When the reaction SiH2(CH3)2* → SiH2CH3* + CH3* on Ru(0001) is calculated with RPBE//rev-vdW-DF2 (remark: it probably has a faster way to split; only an estimate, as no saddle converged; a reactant or product has no intact minimum), the energy of the transition state relative to the gas-phase reactant is -0.93 eV. We ran r2SCAN+rVV10//rev-vdW-DF2 on SiH$_{3}$OC(CH$_{3}$)(CHC(CH$_{3}$)(O))(a) → SiH$_{2}$OC(CH$_{3}$)(CHC(CH$_{3}$)(O))(a) + H(a) on molybdenum(321) (remark: the same calculation in rev-vdW-DF2 missed its lab check; it probably has a faster way to split) and found that its energy of the transition state relative to the gas-phase reactant is -4.57 eV. We ran RPBE//rev-vdW-DF2 on N$_{2}$H$_{4}$(ads) → NH$_{2}$NH(ads) + H(ads) on Ir(111) at a F precoverage of 7.8 nm⁻² (lateral cell area: 1.03 nm²) (remark: the barrier may be too high, as the path starts above the reactants' lowest state; any barrier to entering the layer is left out) and found that its energy of the transition state relative to the gas-phase reactant is -0.94 eV. We ran RPBE//rev-vdW-DF2 on N$_{2}$H$_{4}$(ads) → NH$_{2}$NH(ads) + H(ads) on Rh(111) at a Cl precoverage of 4.0 nm⁻² (lateral cell area: 1.01 nm²) (remark: any barrier to entering the layer is left out) and found that its energy of the transition state relative to the gas-phase reactant is 0.53 eV.